Computed values

crystal & space group & case & method & remark & K_0 [GPa] & experiment \\
\hline
Mg6S3SeTe2 & P3m1 & - & PET-OMat-S (machine-learned potential) & - & 43 & - \\
Hg3As2 & Pn-3m & - & PET-MAD-S 1.6 (machine-learned potential) & - & 50 & - \\
PdNiSn2 & Pmn2_1 & - & PET-OMat-S (machine-learned potential) & - & 98 & - \\
LiCuS & P-42m & - & GGA-PBEsol & - & 75 & - \\
NiAlCo & P3m1 & - & SevenNet-0 (machine-learned potential) & - & 162 & - \\
PbSi4CGe4 & R3m & - & PET-MAD-S 1.6 (machine-learned potential) & - & 73 & - \\
zinc-blende ZnSe & F-43m & - & PBEsol+U & - & 66 & bulk modulus 62.4 GPa (zincblende) \\
InGa2Al3P6 & Pm & - & GGA-PBEsol & - & 82 & - \\
TiTa2Nb2N5 & R3m & - & PET-OMat-S (machine-learned potential) & - & 275 & - \\
MnNiCo2 & P4mm & - & MEAM (force field) & - & 187 & - \\
simple cubic arsenic & - & - & PBE+D3(BJ) & - & 86 & As (R-3m): bulk modulus 59 GPa \\
simple cubic tin & - & - & GGA-PBE & - & 46 & Sn (I41/amd): bulk modulus 52 GPa \\
ordered Mg0.5Zn0.5O & I-42d & - & PET-OMat-S (machine-learned potential) & - & 120 & - \\
zinc-blende GaN & F-43m & - & GGA-PBE & - & 172 & GaN (wurtzite, P63mc): bulk modulus 195 GPa \\
Cd3SSeTe & Cc & - & Stillinger-Weber (force field) & - & 51 & - \\
InGaPSb & Pmm2 & constrained to the InGaAsSb lattice & PET-OMAD-S (machine-learned potential) & - & 42 & - \\
indium phosphide & P6_3mc & constrained to the InAs lattice & PET-OMAD-S+D3(BJ) (machine-learned potential) & - & 42 & unstrained InP (cubic, F-43m): bulk modulus 71 GPa \\
YSc2N3 & Cmcm & - & r²SCAN & - & 192 & - \\
B2 ScAl & Pm-3m & constrained to the ScPt lattice & LDA & - & 115 & - \\
B6N5As & R32 & - & rVV10 & - & 111 & - \\
CaCdAsBr & P-6m2 & constrained to the CaCdAsCl lattice & GGA-PBE & - & 46 & - \\
FeCoMnNi & Pmmm & - & PET-OMat-S (machine-learned potential) & - & 114 & - \\
Mn6IrAu & P-6m2 & - & MACE-MPA-0 (machine-learned potential) & - & 42 & - \\
CsAu3PCl & P3m1 & - & PET-MAD-S 1.6+D3(BJ) (machine-learned potential) & doubtful: it relaxed to a cell whose proportions differ from the given one's by over 8% & 23 & - \\